When UPtGa in P-62m is calculated with LDA, the ΔE_f is -0.50 eV atom⁻¹.
We ran PBEsol on a neutral Cr vacancy in CrFe2GaC in P4/mmm (30-atom cell) and found that its average DOS within approximately ±0.4 eV of the Fermi level is 0.894 states/eV per atom, its spin polarization P close to the Fermi level is -17.53 %, its net spin magnetization integrated over the cell is 16.84 Bohr magnetons and its maximum site-projected spin moment is 1.383 Bohr magnetons.
When a Na substitutional on Ca (NaCa) in Ca2TeF2 in I4/mmm (sublattice concentration 1/10) is calculated with vdW-DF-cx (remark: doubtful: it includes the strain energy of another functional's geometry), the substitution energy is 2.18 eV.
When the (100) Mg3Ag2Ga9 surface in C2/m (12.0 Å thick film) is calculated with r²SCAN, the work function φ is 4.01 eV.
We ran r²SCAN on the (110) surface of TaNbW2 in Fm-3m (9.1 Å film) and found that its mean nearest-neighbor separation is 2.741 Å, its film thickness (nucleus to nucleus) is 6.813 Å and its shortest interatomic distance d_min is 2.728 Å.
We ran HSE06 on the (100) ThRh2B2C surface in I4/mmm (3.8 Å thick film) and found that its work function φ is 4.16 eV.
When ScAlN2 in P-4m2 is calculated with r²SCAN, the Voigt–Reuss–Hill shear modulus is 64.86 GPa, the Young's modulus (Voigt–Reuss–Hill average) is 173.0 GPa, the energy of mixing ΔE_mix (reference states: AlN and ScN, both in space group F-43m) is 111.4 meV/atom, the Poisson's ratio (Hill) is 0.334, the longitudinal acoustic velocity (polycrystalline average) is 8.802 km s⁻¹ and the transverse sound velocity v_t of the polycrystalline aggregate is 4.396 km s⁻¹.
When the (010) La3Ir3Ga2 surface in Cmcm (11.8 Å thick film) is calculated with HSE06 (remark: doubtful: it includes the strain energy of another functional's geometry), the surface energy per unit area is 0.88 J m-2.